Q: What does SCAN give for Cd substituting for Mo in scheelite-type BaMoO4 [I41/a] (1 in 4)?
A: The net magnetic moment of the simulation cell (spin only) is 4 μB and the maximum local spin moment is 0.752 μB.

Task: estimate the HSE06+D3(BJ) result for neutral tantalum on the tin site (Ta_Sn) (site 2 of 2) in Ta2Sn2S7Se [P3m1] (48-atom cell).
Answer: density of electronic states g(E) within roughly 0.4 eV on either side of the Fermi level 0.293 states/eV per atom

Q: What does PBEsol+DMFT give for Hg substituting for Cu in LaCu2O4 [I41/a] (1 in 8) (remark: doubtful: the cells may differ in a second way, such as a distortion that only some of them made, so their differences needn't come from the stated change)?
A: The maximum long-time d-shell magnetic moment in the paramagnetic phase is 0.698 μB and the maximum instantaneous local moment of a d shell is 0.910 μB.

Task: estimate the HSE06 hybrid DFT result for neutral antimony on the tellurium site (Sb_Te) (next to 2 Bi, 3 Li and 1 Sb) in Li2BiSbTe4 [P2/m] (32-atom cell).
Answer: theoretical widest band gap in the vicinity of the Fermi level 1.185 eV and theoretical HOMO-LUMO energy gap ΔEHL 0.000 eV

Task: estimate the r2SCAN meta-GGA result for a neutral Lu vacancy in Sr2LuNbO6 [P21/c] (40-atom cell).
Answer: average outward breathing displacement of the defect's nearest neighbours 0.042 Å and maximum host-atom displacement Δr_max 0.557 Å

Task: estimate the r2SCAN meta-GGA result for a slab cut parallel to the (110) plane of Ir4Co5 (about 11 Å thick ({100} on the underlying cubic axes), with Ni for the outermost Co) (remark: doubtful).
Answer: E_vac − EF 5.10 eV

Q: What does r2SCAN meta-GGA give for a rhenium atom occupying a manganese lattice site (Re_Mn) (site 1 of 2) in ZnMnSiO5 [P-1] (1 in 4) (remark: not the ground state)?
A: The theoretical widest band gap in the vicinity of the Fermi level is 0.505 eV and the theoretical HOMO-LUMO energy gap ΔEHL is 0.000 eV.

Q: What does r2SCAN meta-GGA give for Mg4Pd2GaAl(11-20) [P-6m2] (6.6 Å film)?
A: The surface energy σ is 1.13 J/m^2.

Task: estimate the r2SCAN+rVV10 result for VAl12(001) [Im-3] (11.3 Å film).
Answer: theoretical E_gap 0.00 eV

Task: estimate the GAM result for ZnInGaSnN4 [Pm].
Answer: volume per atom 14.4 Å³/atom

Q: What does r2SCAN meta-GGA give for V3SnGe5 [C2]?
A: The ΔEf is -0.04 eV per atom.

Q: What does SG4 give for Sc5PdGa4(101) [P4/mmm] (13.0 Å film)?
A: The theoretical E_gap is 0.00 eV.

Task: estimate the HSE06 hybrid DFT result for Na4SnSe4 [P-42_1c].
Answer: theoretical minimum direct band gap 2.497 eV

Task: estimate the HSE06 hybrid DFT result for a gallium atom occupying a tin lattice site (Ga_Sn) (6-fold site) in YV6Sn6 [P6/mmm] (1 in 18) (remark: doubtful: it includes the strain energy of another functional's geometry).
Answer: substitution energy -0.07 eV

Q: What does PET-OMat-S (machine-learned potential) give for YRhPdIn [F-43m] (remark: without LO-TO splitting)?
A: The highest-frequency Γ mode without LO–TO splitting is 172 cm^-1.

Task: estimate the rVV10 result for an atomically thin sheet of WSTe [Imm2] (2 layers).
Answer: cleavage energy Ecl 0.49 J/m^2